Calculated properties

compound; space group; case; method; remark; surface energy [J/m2]
tetragonal V4W5 (100); I4/mmm, No. 139; film thickness 9.2 Å; DFT-r2SCAN; -; 3.40
monoclinic Cs2TlSb (010); P2_1/m, No. 11; film thickness 4.7 Å; DFT-PBEsol; -; 0.20
CuIn3; P21/m; (110) surface, 3.5 Å film; PET-OMAD-S (machine-learned potential); doubtful; 0.70
BaTiO3; C2/c; (001) surface, 5.9 Å film; HISS; doubtful: it includes the strain energy of another functional's geometry; 0.57
monoclinic Ge5S2Se2Te (010); Cm, No. 8; film thickness 5.9 Å; DFT-PBEsol; -; 0.41
Co4Ni; Immm; (010) surface, 7.0 Å film; DFT-PBEsol; -; 2.91
tetragonal Y5Te (110); P4/mmm, No. 123; film thickness 13.4 Å; DFT-PBEsol; -; 0.91
rhombohedral Fe2CoNi2 (0001); R-3m, No. 166; film thickness 10.1 Å; DFT-r2SCAN; -; 1.89
orthorhombic Au4Si (001); C222_1, No. 20; film thickness 3.9 Å; PET-OMAD-S (machine-learned potential); doubtful; 1.20
hexagonal Ca3Pd2In3Ge (10-10); P-62m, No. 189; film thickness 13.1 Å; DFT-PBEsol; -; 0.94
orthorhombic Hf2NiC (001); Cmcm, No. 63; film thickness 10.1 Å; DFT-PBEsol; -; 2.72
tetragonal Rh8Sn (100); I4/mmm, No. 139; film thickness 8.1 Å; DFT-PBEsol; -; 2.60
orthorhombic Fe2HfSi2 (010); Pbcm, No. 57; film thickness 10.4 Å; vdW-DF-C09; doubtful: it includes the strain energy of another functional's geometry; 2.87
hexagonal Hf3Ti2In3 (10-10); P6_3/mcm, No. 193; film thickness 14.2 Å; r2SCAN+SOC; doubtful: it includes the strain energy of another functional's geometry; 1.69
tetragonal YCoSi (100); P4/nmm, No. 129; film thickness 9.8 Å; DFT-PBEsol; -; 1.69
BeCdHgTe3; Cm; (010) surface, 8.7 Å film; DFT-PBEsol; -; 0.24
orthorhombic Cu2HgSiS2Se2 (110); Fmm2, No. 42; film thickness 8.3 Å; r2SCAN+SOC; doubtful: it includes the strain energy of another functional's geometry; 0.57
hexagonal ScZrSnC (11-20); P6_3mc, No. 186; film thickness 5.0 Å; DFT-HSE06; doubtful: it includes the strain energy of another functional's geometry; 1.92
tetragonal LaPd4Sn2 (100); P4_2/mnm, No. 136; film thickness 4.0 Å; MS0; doubtful: it includes the strain energy of another functional's geometry; 1.42
cubic SrLaCoH6 (110); F-43m, No. 216; film thickness 5.1 Å; PBEsol+SOC; -; 0.81
Hf2Si; P-62m; (10-10) surface, 18.8 Å film; HSEsol; doubtful: it includes the strain energy of another functional's geometry; 2.46
tetragonal Ba2Ca2SbBiS (100); I4mm, No. 107; film thickness 10.4 Å; DFT-r2SCAN; -; 0.56
cubic FrTlCl3 (110); Fm-3m, No. 225; film thickness 15.6 Å; DFT-PBEsol; -; 0.12
tetragonal Ga2GeBi (110); I-42d, No. 122; film thickness 10.6 Å; HISS; doubtful: it includes the strain energy of another functional's geometry; 0.45
Cu5GaAl2; I4/mmm; (100) surface, 10.5 Å film; N12; doubtful: it includes the strain energy of another functional's geometry; 1.27
hexagonal ScPdGa (11-20); P-6m2, No. 187; film thickness 10.9 Å; HSEsol; doubtful: it includes the strain energy of another functional's geometry; 1.78
monoclinic BaAgBiSe3 (010); P2_1/m, No. 11; film thickness 4.3 Å; DFT-r2SCAN; -; 0.42
tetragonal PtGaSi (101); P4/nmm, No. 129; film thickness 10.1 Å; PET-OMat-S (machine-learned potential); -; 0.72
RuIr2NiAl4; P4mm; (110) surface, 10.5 Å film; optB86b-vdW; doubtful: it includes the strain energy of another functional's geometry; 2.27
monoclinic Ga2S2Te (010); Cc, No. 9; film thickness 10.4 Å; HSEsol; doubtful: it includes the strain energy of another functional's geometry; 0.60
Cr2TeO6; P42/mnm; (001) surface, 9.1 Å film; SevenNet-l3i5 (machine-learned potential); -; 1.99
tetragonal NiAuIn4 (101); P4/mmm, No. 123; film thickness 11.0 Å; DFT-r2SCAN; -; 0.85